{"compound": "rhodium vanadate", "space_group": "Cmcm", "method": "r²SCAN", "remark": "without LO-TO splitting", "highest zone-center phonon [cm⁻¹]": 943}
{"compound": "HfCu2TeSeS", "space_group": "C2/m", "method": "r²SCAN", "remark": "without LO-TO splitting", "highest zone-center phonon [cm⁻¹]": 308}
{"compound": "Pb2K2Ge2O7", "space_group": "P-3", "method": "r²SCAN", "remark": "without LO-TO splitting", "highest zone-center phonon [cm⁻¹]": 885}
{"compound": "Fe2LaP2", "space_group": "I4/mmm", "method": "r²SCAN", "remark": "without LO-TO splitting", "highest zone-center phonon [cm⁻¹]": 360}
{"compound": "MoV2Se4S2", "space_group": "P3m1", "method": "r²SCAN+rVV10", "remark": "has imaginary modes; without LO-TO splitting", "highest zone-center phonon [cm⁻¹]": 454}
{"compound": "Ba4Nb2WO12", "space_group": "R3m", "method": "r²SCAN", "remark": "without LO-TO splitting", "highest zone-center phonon [cm⁻¹]": 872}
{"compound": "Ti3In4Br12", "space_group": "Cm", "method": "r²SCAN+U+rVV10", "remark": "has imaginary modes; without LO-TO splitting", "highest zone-center phonon [cm⁻¹]": 288}
{"compound": "potassium trifluoroberyllate", "space_group": "P212121", "method": "r²SCAN", "remark": "without LO-TO splitting", "highest zone-center phonon [cm⁻¹]": 959}
{"compound": "cadmium hypophosphite", "space_group": "C2/c", "method": "r²SCAN+rVV10", "remark": "without LO-TO splitting", "highest zone-center phonon [cm⁻¹]": 2442}
{"compound": "sanbornite (barium disilicate)", "method": "r²SCAN", "remark": "without LO-TO splitting", "highest zone-center phonon [cm⁻¹]": 1174}
{"compound": "Na3TlO2", "space_group": "Pnma", "method": "r²SCAN", "remark": "without LO-TO splitting", "highest zone-center phonon [cm⁻¹]": 451}
{"compound": "KBe2(BO3)F2", "space_group": "R-3c", "method": "r²SCAN", "remark": "without LO-TO splitting", "highest zone-center phonon [cm⁻¹]": 1313}